{"compound": "(110) facet of NiF2", "system": "reaction Ni(TMEDA)* + 2 F* → Ni vacancy + NiF2(TMEDA)(g) (TMEDA = tetramethylethylenediamine) at a top Ni atom (originally bonded to 5 F), lateral cell area of 1.20 nm²", "method": "ωB97M-V//r2SCAN+rVV10", "remark": "not checked against measurements; another spin state is close in energy", "E_des of the etch product [eV]": 6.40}